First-principles data

- bare NiSi(010), in the setting Pnma, whose b is the shortest axis, reaction Hf(NMe2)4 → C8H23HfN4* + H* (by C-H scission; Hf(NMe2)4 = tetrakis(dimethylamido)hafnium), 1.13 nm² cell, gas at 10 Pa: transition-state theory on optB88-vdW//r2SCAN+rVV10 (remark: r2SCAN+rVV10 missed its lab check on sticking probabilities; assumes that the H is carried off; crowded by its periodic images; the slab has a lower form; with estimated vibrations) log10 of the net rate per site in s⁻¹ at 150 °C, for this reaction in the absence of competing ones -4.7, log10 of the net rate per site in s⁻¹ at 250 °C, for this reaction in the absence of competing ones -1.4, log10 of the net rate per site in s⁻¹ at 350 °C, for this reaction in the absence of competing ones 0.8, log10 of the net rate per site in s⁻¹ at 450 °C, for this reaction in the absence of competing ones 2.2
- amorphous SiO2 with 4.1 OH/nm², reaction OH* + Si(OH)(OtBu)3 → C12H27O4Si* + H2O (Si(OH)(OtBu)3 = tris(tert-butoxy)(hydroxy)silane) at a full inhibitor layer of (dimethylamino)trimethylsilane (bound by SiMe3(NMe2) + H* → SiC3H9* + C2H7N; 2.8 per nm²), supercell area 1.45 nm², p_gas = 10 Pa: transition-state theory on rev-vdW-DF2//r2SCAN+rVV10 (remark: not checked against measurements; one patch of a glass that a learned potential made; the slab has a lower form; with estimated vibrations) log10 of the net rate per site in s⁻¹ at 150 °C, for this reaction in the absence of competing ones -31.0, log10 of the net rate per site in s⁻¹ at 250 °C, for this reaction in the absence of competing ones -25.7, log10 of the net rate per site in s⁻¹ at 350 °C, for this reaction in the absence of competing ones -22.2
- bare tetragonal W2N(001) in the β-Mo2N structure, reaction MoO2Cl2 → MoO2Cl* + Cl* at a full inhibitor layer of (dimethylamino)trimethylsilane (bound by SiMe3(NMe2) → SiC5H14N* + ½ H2; 2.0 per nm²), supercell area 1.46 nm², p_gas = 10 Pa: transition-state theory on r2SCAN+rVV10 (remark: not checked against measurements; from a constrained structure, not a true saddle; its electronic state is in doubt; the product can fall back, so it assumes a further step that takes 1 s; the slab has a lower form; with estimated vibrations) log10 of the net rate per site in s⁻¹ at 250 °C, for this reaction in the absence of competing ones -1.5, log10 of the net rate per site in s⁻¹ at 400 °C, for this reaction in the absence of competing ones -1.0, log10 of the net rate per site in s⁻¹ at 550 °C, for this reaction in the absence of competing ones -0.7
- Ru (10-10), bare, reaction Hf(NMe2)4 → Hf(NMe2)3* + NMe2* (Hf(NMe2)4 = tetrakis(dimethylamido)hafnium) at a full inhibitor layer of aniline (bound by aniline → C6H6N* + ½ H2; 3.3 per nm²), supercell area 0.92 nm², p_gas = 10 Pa: transition-state theory on rev-vdW-DF2//r2SCAN+rVV10 (remark: not checked against measurements; crowded by its periodic images; its electronic state is in doubt; r2SCAN+rVV10's magnetism here may be an artefact; the inhibitors move aside, over an unknown barrier; the product can fall back, so it assumes a further step that takes 1 s; with estimated vibrations) log10 of the net rate per site in s⁻¹ at 150 °C, for this reaction in the absence of competing ones -36.5, log10 of the net rate per site in s⁻¹ at 250 °C, for this reaction in the absence of competing ones -33.4, log10 of the net rate per site in s⁻¹ at 350 °C, for this reaction in the absence of competing ones -31.2
- product state of O-H* + Ru(dmpd)2 → O-Ru(dmpd)* + Hdmpd on amorphous Ta2O5 with 4.7 OH per nm², reaction Ru(dmpd)* + H2 → RuH(dmpd)* + H* (with that H on an atom that held the fragment), supercell area 1.27 nm², p_gas = 10 Pa: transition-state theory on HSE06-D3(BJ)//r2SCAN+rVV10 (remark: not checked against measurements; a lower path may exist; an unconfirmed saddle; one patch of a glass that a learned potential made; the adsorbed and transition states count from slightly different forms of the surface; the precursor's own reaction is doubtful; the product can fall back, so it assumes a further step that takes 1 s; the slab has a lower form; with estimated vibrations) log10 of the net rate per site in s⁻¹ at 150 °C, for this reaction in the absence of competing ones -18.9, log10 of the net rate per site in s⁻¹ at 250 °C, for this reaction in the absence of competing ones -17.2, log10 of the net rate per site in s⁻¹ at 350 °C, for this reaction in the absence of competing ones -16.1, log10 of the net rate per site in s⁻¹ at 450 °C, for this reaction in the absence of competing ones -15.2
- amorphous WO3 with 4.1 OH per nm² (a model of tungsten's native oxide), carrying the product of Mo(C6H6)2 → Mo(C6H6)* + C6H6, reaction Mo(C6H6)* + H2 → MoH(C6H6)* + H* (with that H on an atom that held the fragment), supercell area 1.46 nm², p_gas = 10 Pa: transition-state theory on r2SCAN+rVV10 (remark: not checked against measurements; a higher saddle may lie on the way; a lower path may exist; a spin crossing wasn't calculated; its electronic state is in doubt; one patch of a glass that a learned potential made; the precursor's own reaction is doubtful; the product can fall back, so it assumes a further step that takes 1 s; with estimated vibrations) log10 of the net rate per site in s⁻¹ at 150 °C, for this reaction in the absence of competing ones -15.0, log10 of the net rate per site in s⁻¹ at 250 °C, for this reaction in the absence of competing ones -13.9, log10 of the net rate per site in s⁻¹ at 350 °C, for this reaction in the absence of competing ones -13.2, log10 of the net rate per site in s⁻¹ at 450 °C, for this reaction in the absence of competing ones -12.6
- bare NiAl(110), reaction Ru(tmm)(CO)3 → Ru(CO)3* + tmm* (Ru(tmm)(CO)3 = tricarbonyl(trimethylenemethane)ruthenium), 0.92 nm² cell, gas at 10 Pa: transition-state theory on optB88-vdW//r2SCAN+rVV10 (remark: r2SCAN+rVV10 missed its lab check on sticking probabilities; a higher saddle may lie on the way; the adsorbed molecule has a nearly broken bond; the product can fall back, so it assumes a further step that takes 1 s; the saddle covers only part of the step; the saddle may be that of another motion) log10 of the net rate per site in s⁻¹ at 150 °C, for this reaction in the absence of competing ones 4.2, log10 of the net rate per site in s⁻¹ at 250 °C, for this reaction in the absence of competing ones 3.4, log10 of the net rate per site in s⁻¹ at 350 °C, for this reaction in the absence of competing ones 0.8, log10 of the net rate per site in s⁻¹ at 450 °C, for this reaction in the absence of competing ones -1.0
- W (110), bare, reaction [C8H17S]* + Hf(NMe2)4 → NMe2* + [C8H17S]Hf(NMe2)3 (Hf(NMe2)4 = tetrakis(dimethylamido)hafnium) at a full inhibitor layer of 1-octanethiol (bound by OctSH → C8H17S* + ½ H2; 6.1 per nm²), less one molecule per cell,, supercell area 1.48 nm², p_gas = 10 Pa: transition-state theory on rev-vdW-DF2//r2SCAN+rVV10 (remark: not checked against measurements; an inhibitor lifts off the surface, over an unknown barrier; from a constrained structure, not a true saddle; the final products' energy is unknown; with estimated vibrations) log10 of the net rate per site in s⁻¹ at 150 °C, for this reaction in the absence of competing ones -79.9, log10 of the net rate per site in s⁻¹ at 250 °C, for this reaction in the absence of competing ones -65.9, log10 of the net rate per site in s⁻¹ at 350 °C, for this reaction in the absence of competing ones -56.4
- amorphous Al2O3 with 7.2 OH/nm², reaction [C6H6N]* + GaCl3 → Cl* + [C6H6N]GaCl2 at a full inhibitor layer of aniline (bound by aniline + OH* → C6H6N* + H2O; 4.5 per nm²), less one molecule per cell,, supercell area 1.11 nm², p_gas = 10 Pa: transition-state theory on rev-vdW-DF2//r2SCAN+rVV10 (remark: not checked against measurements; from a constrained structure, not a true saddle; one patch of a glass that a learned potential made; the slab has a lower form; with estimated vibrations) log10 of the net rate per site in s⁻¹ at 150 °C, for this reaction in the absence of competing ones 1.0, log10 of the net rate per site in s⁻¹ at 250 °C, for this reaction in the absence of competing ones 0.5, log10 of the net rate per site in s⁻¹ at 350 °C, for this reaction in the absence of competing ones 0.2
- hydroxylated (0001) surface of wurtzite ZnO with 5.6 bridging OH groups per nm², reaction Mo(CO)6 → MoC6O6* (in which the surface's O-H bond parts), supercell area 1.08 nm², p_gas = 10 Pa: transition-state theory on rev-vdW-DF2//r2SCAN+rVV10 (remark: this method missed its lab check on sticking probabilities; the polar slab has an unscreened field; the product can fall back, so it assumes a further step that takes 1 s) log10 of the net rate per site in s⁻¹ at 150 °C, for this reaction in the absence of competing ones -2.5, log10 of the net rate per site in s⁻¹ at 250 °C, for this reaction in the absence of competing ones -4.9, log10 of the net rate per site in s⁻¹ at 350 °C, for this reaction in the absence of competing ones -6.5, log10 of the net rate per site in s⁻¹ at 450 °C, for this reaction in the absence of competing ones -7.7
- TiN(100) (clean surface), reaction [C6H13BO2]* + Ru(tmm)(CO)3 → [C6H13BO2]Ru(tmm)(CO)2* + CO (Ru(tmm)(CO)3 = tricarbonyl(trimethylenemethane)ruthenium) at a full inhibitor layer of pinacolborane (bound by HBpin → HBpin*; 2.2 per nm²), less one molecule per cell,, supercell area 1.78 nm², p_gas = 10 Pa: transition-state theory on rev-vdW-DF2//r2SCAN+rVV10 (remark: not checked against measurements; from a constrained structure, not a true saddle; its electronic state is in doubt; the final products' energy is unknown; with estimated vibrations) log10 of the net rate per site in s⁻¹ at 150 °C, for this reaction in the absence of competing ones -22.9, log10 of the net rate per site in s⁻¹ at 250 °C, for this reaction in the absence of competing ones -19.0, log10 of the net rate per site in s⁻¹ at 350 °C, for this reaction in the absence of competing ones -16.3
- amorphous HfO2 with 6.7 OH/nm², reaction SiMe3(NEt2) → SiMe3* + NEt2* (with one of the surface's OH pulled off it and onto the Si, so that the unit has no bond to the surface; SiMe3(NEt2) = (diethylamino)trimethylsilane), supercell area 1.19 nm², p_gas = 10 Pa: transition-state theory on HSE06-D3(BJ)//r2SCAN+rVV10 (remark: r2SCAN+rVV10 missed its lab check on sticking probabilities; a product has no bond to the surface, and might desorb; one patch of a glass that a learned potential made; the product can fall back, so it assumes a further step that takes 1 s; with estimated vibrations) log10 of the net rate per site in s⁻¹ at 150 °C, for this reaction in the absence of competing ones -10.4, log10 of the net rate per site in s⁻¹ at 250 °C, for this reaction in the absence of competing ones -10.9, log10 of the net rate per site in s⁻¹ at 350 °C, for this reaction in the absence of competing ones -11.9, log10 of the net rate per site in s⁻¹ at 450 °C, for this reaction in the absence of competing ones -12.7
- amorphous Si3N4 with 4.3 NH2 and 4.3 NH per nm², reaction [C5H7O2]* + Ru(cymene)(chd) → [C5H7O2]Ru(cymene)* + chd (Ru(cymene)(chd) = (1,3-cyclohexadiene)(p-cymene)ruthenium) at a full inhibitor layer of acetylacetone (enol) (bound by Hacac + NH2* → C5H7O2* + NH3; 3.4 per nm²), 1.16 nm² cell, gas at 10 Pa: transition-state theory on HSE06-D3(BJ)//r2SCAN+rVV10 (remark: not checked against measurements; its edge-sharing tetrahedra may be unusually reactive; no saddle was found; one patch of a glass that a learned potential made; the products lie above the transition state; the slab has a lower form; with estimated vibrations) log10 of the net rate per site in s⁻¹ at 150 °C, for this reaction in the absence of competing ones -26.0, log10 of the net rate per site in s⁻¹ at 250 °C, for this reaction in the absence of competing ones -20.7, log10 of the net rate per site in s⁻¹ at 350 °C, for this reaction in the absence of competing ones -17.1
- hydroxylated m-ZrO2(-111) slab carrying 4.5 bridging OH per nm², reaction O-H* + Zr(NMe2)4 → O-Zr(NMe2)3* + HNMe2 (Zr(NMe2)4 = tetrakis(dimethylamido)zirconium) at a full inhibitor layer of aniline (bound by aniline + OH* → C6H6N* + H2O; 2.3 per nm²), supercell area 1.33 nm², p_gas = 10 Pa: transition-state theory on rev-vdW-DF2//r2SCAN+rVV10 (remark: not checked against measurements; from a constrained structure, not a true saddle; the inhibitors move aside, over an unknown barrier; the top may be a constrained point on the way into the layer; with estimated vibrations) log10 of the net rate per site in s⁻¹ at 150 °C, for this reaction in the absence of competing ones -4.1
- Cu2O(100) with 5.6 bridging OH per nm² (a model of copper's native oxide), carrying the product of O-H* + CoCp2 → O-Co(C5H5)* + CpH, reaction Co(C5H5)* + H2 → CoH(C5H5)* + H* (with that H on an atom that held the fragment), supercell area 1.43 nm², p_gas = 10 Pa: transition-state theory on r2SCAN+rVV10 (remark: not checked against measurements; a bond of the adsorbed molecule is much longer than in the gas; a spin crossing wasn't calculated; the precursor's own reaction is doubtful; the product can fall back, so it assumes a further step that takes 1 s) log10 of the net rate per site in s⁻¹ at 150 °C, for this reaction in the absence of competing ones -7.1, log10 of the net rate per site in s⁻¹ at 250 °C, for this reaction in the absence of competing ones -5.8, log10 of the net rate per site in s⁻¹ at 350 °C, for this reaction in the absence of competing ones -6.4, log10 of the net rate per site in s⁻¹ at 450 °C, for this reaction in the absence of competing ones -7.0
- bare Cu(111), reaction C3H7O* → C3H7* + O* at a full inhibitor layer of isopropanol (bound by iPrOH → C3H7O* + ½ H2; 3.4 per nm²), 1.48 nm² cell: transition-state theory on optB88-vdW//r2SCAN+rVV10 (remark: r2SCAN+rVV10 missed its lab check on layers' densities and losses; the product can fall back, so it assumes a further step that takes 1 s; the products may lie far above their lowest places; with estimated vibrations) log10 of the net rate per site in s⁻¹ at 150 °C, for this reaction in the absence of competing ones -14.8, log10 of the net rate per site in s⁻¹ at 250 °C, for this reaction in the absence of competing ones -11.9, log10 of the net rate per site in s⁻¹ at 350 °C, for this reaction in the absence of competing ones -9.9, log10 of the net rate per site in s⁻¹ at 450 °C, for this reaction in the absence of competing ones -8.5
- hydroxylated hexagonal La2O3(0001), with 10.0 OH per nm², reaction MoCl5 → MoCl4* + Cl* at a full inhibitor layer of aniline (bound by aniline + OH* → C6H6N* + H2O; 3.3 per nm²), 1.20 nm² cell, gas at 10 Pa: transition-state theory on r2SCAN+rVV10 (remark: not checked against measurements; a higher saddle may lie on the way; a surface atom is drawn up, over an unknown barrier; an unconfirmed saddle; other bonds change too; the adsorbed precursor is ionized, so this holds only at about one per cell; the inhibitors move aside, over an unknown barrier; the product can fall back, so it assumes a further step that takes 1 s; the slab has a lower form; the surface has many forms, and lower ones may exist; with estimated vibrations) log10 of the net rate per site in s⁻¹ at 250 °C, for this reaction in the absence of competing ones -6.7, log10 of the net rate per site in s⁻¹ at 400 °C, for this reaction in the absence of competing ones -8.3, log10 of the net rate per site in s⁻¹ at 550 °C, for this reaction in the absence of competing ones -9.3
- Ru(0001) surface covered by disordered RuO2 with 3.8 OH/nm² (Ru native-oxide model), reaction AlMe2(OiPr) → AlMe(OiPr)* + Me* (AlMe2(OiPr) = isopropoxodimethylaluminium), supercell area 1.57 nm², p_gas = 10 Pa: transition-state theory on r2SCAN+rVV10 (remark: this method missed its lab check on sticking probabilities; a higher saddle may lie on the way; a lower, reacted state exists; a structure isn't fully relaxed; one patch of a glass that a learned potential made; the adsorbed molecule has a nearly broken bond; the product can fall back, so it assumes a further step that takes 1 s; the reference surface relaxed to a lower form) log10 of the net rate per site in s⁻¹ at 150 °C, for this reaction in the absence of competing ones 4.2, log10 of the net rate per site in s⁻¹ at 250 °C, for this reaction in the absence of competing ones 3.7, log10 of the net rate per site in s⁻¹ at 350 °C, for this reaction in the absence of competing ones 3.2, log10 of the net rate per site in s⁻¹ at 450 °C, for this reaction in the absence of competing ones 2.8
- bare Mo(110), reaction [C4H9S]* + Al(iBu)3 → iBu* + [C4H9S]Al(iBu)2 (Al(iBu)3 = triisobutylaluminium) at a full inhibitor layer of butanethiol (bound by BuSH → C4H9S* + ½ H2; 5.9 per nm²), 1.54 nm² cell, gas at 10 Pa: transition-state theory on r2SCAN+rVV10 (remark: not checked against measurements; an inhibitor lifts off the surface, over an unknown barrier; from a constrained structure, not a true saddle; the final products' energy is unknown; with estimated vibrations) log10 of the net rate per site in s⁻¹ at 150 °C, for this reaction in the absence of competing ones -72.6, log10 of the net rate per site in s⁻¹ at 250 °C, for this reaction in the absence of competing ones -59.4, log10 of the net rate per site in s⁻¹ at 350 °C, for this reaction in the absence of competing ones -50.4
- native oxide of molybdenum, modeled as amorphous MoO3 with 4.1 OH per nm², reaction Ru(tmm)(CO)3 → Ru(tmm)(CO)2* + CO (Ru(tmm)(CO)3 = tricarbonyl(trimethylenemethane)ruthenium) at a full inhibitor layer of bis(dimethylamino)dimethylsilane (bound by SiMe2(NMe2)2 + H* → SiC4H12N* + C2H7N; 2.0 per nm²), supercell area 1.46 nm², p_gas = 10 Pa: transition-state theory on optB88-vdW//r2SCAN+rVV10 (remark: not checked against measurements; a structure isn't fully relaxed; from a constrained structure, not a true saddle; one patch of a glass that a learned potential made; with estimated vibrations) log10 of the net rate per site in s⁻¹ at 150 °C, for this reaction in the absence of competing ones -13.5, log10 of the net rate per site in s⁻¹ at 250 °C, for this reaction in the absence of competing ones -10.9, log10 of the net rate per site in s⁻¹ at 350 °C, for this reaction in the absence of competing ones -9.0
- Ge(100)-(2×1), with one H on each dimer atom, reaction Ge-H* + MoOCl4 → Ge-Cl* + MoHOCl3, 1.28 nm² cell, gas at 10 Pa: transition-state theory on optB88-vdW//r2SCAN+rVV10 (remark: r2SCAN+rVV10 missed its lab check on sticking probabilities; an electron probably moves on adsorption) log10 of the net rate per site in s⁻¹ at 150 °C, for this reaction in the absence of competing ones 2.5, log10 of the net rate per site in s⁻¹ at 250 °C, for this reaction in the absence of competing ones 2.2, log10 of the net rate per site in s⁻¹ at 350 °C, for this reaction in the absence of competing ones 1.9, log10 of the net rate per site in s⁻¹ at 450 °C, for this reaction in the absence of competing ones 1.6
- bare Rh(111), reaction RuO4 → RuO3* + O*, 0.99 nm² cell, gas at 10 Pa: transition-state theory on optB88-vdW//r2SCAN+rVV10 (remark: r2SCAN+rVV10 missed its lab check on sticking probabilities; a bond of the adsorbed molecule is much longer than in the gas; a higher saddle may lie on the way; a lower path may exist; its electronic state is in doubt; r2SCAN+rVV10's magnetism here may be an artefact) log10 of the net rate per site in s⁻¹ at 150 °C, for this reaction in the absence of competing ones 4.3, log10 of the net rate per site in s⁻¹ at 250 °C, for this reaction in the absence of competing ones 4.3, log10 of the net rate per site in s⁻¹ at 350 °C, for this reaction in the absence of competing ones 4.2, log10 of the net rate per site in s⁻¹ at 450 °C, for this reaction in the absence of competing ones 4.2
- (2×1)-reconstructed Si(100) with each dimer capped by one NH2 and one H (NH2 groups all on the same side of the row), reaction N-H* + RuO4 → N-RuO3(OH)*, supercell area 1.18 nm², p_gas = 10 Pa: transition-state theory on HSE06-D3(BJ)//r2SCAN+rVV10 (remark: r2SCAN+rVV10 missed its lab check on sticking probabilities; a lower, reacted state exists; an electron probably moves on adsorption; its electronic state is in doubt; the product can fall back, so it assumes a further step that takes 1 s; with estimated vibrations) log10 of the net rate per site in s⁻¹ at 150 °C, for this reaction in the absence of competing ones -16.4, log10 of the net rate per site in s⁻¹ at 250 °C, for this reaction in the absence of competing ones -15.8, log10 of the net rate per site in s⁻¹ at 350 °C, for this reaction in the absence of competing ones -15.4, log10 of the net rate per site in s⁻¹ at 450 °C, for this reaction in the absence of competing ones -15.1
- OH-terminated wz-CoO(0001), 5.7 bridge-bonded OH per nm², a model for cobalt's native oxide, reaction O-[C6H11]* + Ru(EtCp)2 → O-Ru(EtCp)* + [C6H11]EtCp* (Ru(EtCp)2 = bis(ethylcyclopentadienyl)ruthenium) at a full inhibitor layer of 3-hexyne (bound by hexyne + H* → C6H11*; 2.8 per nm²), less one molecule per cell,, supercell area 1.40 nm², p_gas = 10 Pa: transition-state theory on optB88-vdW//r2SCAN+rVV10 (remark: not checked against measurements; a higher saddle may lie on the way; an unconfirmed saddle; the product can fall back, so it assumes a further step that takes 1 s; this method nearly closes the oxide's gap; with estimated vibrations) log10 of the net rate per site in s⁻¹ at 150 °C, for this reaction in the absence of competing ones -26.1, log10 of the net rate per site in s⁻¹ at 250 °C, for this reaction in the absence of competing ones -21.9, log10 of the net rate per site in s⁻¹ at 350 °C, for this reaction in the absence of competing ones -20.6
- amorphous TiO2 with 4.1 OH per nm², reaction Ru(cymene)(chd) → Ru(cymene)* + chd (Ru(cymene)(chd) = (1,3-cyclohexadiene)(p-cymene)ruthenium), 1.46 nm² cell, gas at 10 Pa: transition-state theory on HSE06-D3(BJ)//r2SCAN+rVV10 (remark: r2SCAN+rVV10 missed its lab check on sticking probabilities; a higher saddle may lie on the way; a lower path may exist; a spin crossing wasn't calculated; one patch of a glass that a learned potential made; the saddle covers only part of the step) log10 of the net rate per site in s⁻¹ at 150 °C, for this reaction in the absence of competing ones -6.0, log10 of the net rate per site in s⁻¹ at 250 °C, for this reaction in the absence of competing ones -2.2, log10 of the net rate per site in s⁻¹ at 350 °C, for this reaction in the absence of competing ones -1.6, log10 of the net rate per site in s⁻¹ at 450 °C, for this reaction in the absence of competing ones -1.3
- Si0.5Ge0.5(100) terminated with OH on the Si atom and H on the Ge atom of every dimer, on alternate sides of the row, reaction Ru(EtCp)2 → Ru(EtCp)* + EtCp* (with further changes of bonds, opening one of the surface's Si-Ge bonds; Ru(EtCp)2 = bis(ethylcyclopentadienyl)ruthenium), supercell area 1.22 nm², p_gas = 10 Pa: transition-state theory on r2SCAN+rVV10 (remark: this method missed its lab check on sticking probabilities; a higher saddle may lie on the way; crowded by its periodic images; one random arrangement of the alloy; other bonds change too; the product can fall back, so it assumes a further step that takes 1 s; with estimated vibrations) log10 of the net rate per site in s⁻¹ at 150 °C, for this reaction in the absence of competing ones -31.2, log10 of the net rate per site in s⁻¹ at 250 °C, for this reaction in the absence of competing ones -25.4, log10 of the net rate per site in s⁻¹ at 350 °C, for this reaction in the absence of competing ones -22.3, log10 of the net rate per site in s⁻¹ at 450 °C, for this reaction in the absence of competing ones -21.0